Calculated properties

| Compound | Space group | Case | Method | Remark | Result |
|---|---|---|---|---|---|
| NaYO2 | R-3m | - | G0W0 from r2SCAN (with r2SCAN's spin-orbit coupling added) | - | minimum vertical band gap from one-shot GW with spin-orbit coupling 6.88 eV; computed offset of the smallest direct gap above the band gap in G0W0 with SOC 0.00 eV |
| Cu4O3 | I41/amd | - | r2SCAN+U+rVV10 | - | net spin moment 0.00 Bohr magnetons per atom |
| Hf3ZrN4 | P63/mmc | - | r²SCAN | - | E_form -1.91 eV/atom |
| Ca5Te4S | Immm | - | r²SCAN | - | shear modulus G 29 GPa; elastic modulus 70 GPa |
| Th2Al3Si | Pmm2 | (111) surface | r²SCAN | - | surface energy σ 1.14 J/m^2 |
| Co2As2O5 | C2/c | - | r2SCAN+U | - | largest local moment 2.55 Bohr magnetons; magnetic polarization J 0.00 T; energy change from FM to the most stable non-FM ordering -5 meV per magnetic atom |
| HfAsTe | Immm | - | r2SCAN+rVV10 | - | atomic volume 22.2 Å3/atom |
| LiLaO2 | P21/c | - | HSE | - | computed energy gap 5.19 eV |
| Ba2HgTeO6 | C2/m | - | r²SCAN | - | atomic volume 15.3 Å3/atom |
| pyrite-type PtBi2 | Pa-3 | (210) surface | r²SCAN | - | work function 4.35 eV |
| Y4Zr3O12 | P-1 | - | evGW0 | - | computed energy gap 6.66 eV |
| KGe2N3 | Cmc21 | - | HSE | - | computed minimum direct band gap 3.25 eV; computed Eg^SOC 3.25 eV |
| Sb2Se2S | Pnma | (101) surface | r2SCAN+rVV10 | - | surface energy σ 0.25 J/m^2 |
| CaPbTe2 | P4/mmm | - | HSE | - | computed energy gap 1.39 eV |
| TbCuSi2 | Cmcm | - | r²SCAN | 4f moments left out | net spin moment 0.00 Bohr magnetons per atom |
| BeAl2SiN4 | I-42m | - | r2SCAN+rVV10 | - | shear modulus G 149 GPa; elastic modulus 365 GPa |
| CaRh5P3(021) | Cmcm | - | r²SCAN | - | surface energy σ 1.53 J/m^2 |
| Y2VO5 | C2/c | - | r2SCAN+U | the magnetic order is undecided | largest local moment 0.71 Bohr magnetons; magnetic polarization J 0.10 T; energy change from FM to the most stable non-FM ordering 0.0 meV per magnetic atom |
| NbMoC(110) | Fdd2 | - | r²SCAN | - | surface energy σ 2.85 J/m^2 |
| defect chalcopyrite CdGa2S4 | - | - | r2SCAN+U | - | shear modulus G 23 GPa; elastic modulus 59 GPa |
| Sc4P3Te | P63/mmc | - | the RPA on the volume (on r2SCAN's orbitals) | - | V_RPA 20.05 Å3/atom |
| α-Pt12Si5 | - | - | r²SCAN | - | atomic volume 14.8 Å3/atom |
| Hf2Ti3Ga4 | P21/c | - | PBEsol+DMFT at 600 K with a fixed double counting, paramagnetic | - | paramagnetic DMFT band gap 0.0 eV; effective mass enhancement from dynamical mean-field theory 1.31; γ per formula unit (DMFT) 30.2 mJ/(mol K²); instantaneous local moment from dynamical mean-field theory 1.674 Bohr magnetons; DMFT persistent local moment 0.53 Bohr magnetons |
| BaCdS2 | Pmc21 | - | HSE | - | computed energy gap 2.36 eV |
| KMgP | P4/nmm | - | diffusion Monte Carlo on cohesion (with LDA's fixed nodes, against r2SCAN+rVV10) | - | DMC correction to E_coh -0.16 eV/atom |
| Fe8Ge | I4/mmm | - | r²SCAN | - | atomic volume 12.1 Å3/atom |
| layered perovskite Ca3Ti2O7 | - | - | HSE | - | net spin moment 0.00 Bohr magnetons per atom |
| columbite-type MgV2O6 | Pbcn | - | HSE | - | computed minimum direct band gap 3.78 eV; ρ_calc 4.09 g/cm^3; energy above the lowest-energy combination of other phases 76 meV/atom |
| TaCo3 | R-3m | - | r²SCAN | - | negative of the reaction energy for N2 uptake 5.02 eV per molecule; relative mass taken up as N2 in the first step 1.0 % |
| Fe13Ge2(212) | P-1 | - | GGA-PBEsol | - | surface energy σ 2.48 J/m^2 |
| nickeline (NiAs) | - | (10-12) facet, ISPIN = 1 | r2SCAN+rVV10 | - | surface energy σ 1.24 J/m^2 |
| MgCd2O3 | Imm2 | - | r2SCAN+rVV10 | - | atomic volume 14.5 Å3/atom |